DFT results

At the PBEsol level, PdNiGe<sub>2</sub> in Pmc2<sub>1</sub> shows a density of states within about 0.2 eV of the Fermi energy of 0.299 states/eV per atom.
According to LDA, epsilon-Ti2N in P42/mnm (+1% biaxial strain in the (001) plane) has a density of states within about 0.2 eV of the Fermi energy of 0.508 states/eV per atom.